First-principles data

Compound  Symmetry  Case  Method  Density of states within about 0.2 eV of the Fermi level [states/eV per atom]  Mean Fermi velocity [10⁵ m/s]  Energy relative to the unstrained cell [meV/atom]  Mean in-plane stress, positive in tension [GPa]
ordered W0.5Mo0.5  #67  ε_biax = -1.5% in the (001) plane  PBEsol  0.543  7.550  12.27  -8.416